Within PBEsol, In migration along the fcc Ir Σ11 (113)[1-10] symmetric tilt GB (remark: the same calculation in r2SCAN missed its lab check) is found to have a segregation energy from the Ir lattice interior, most stable bulk site as reference (negative = stable segregation) of -0.49 eV.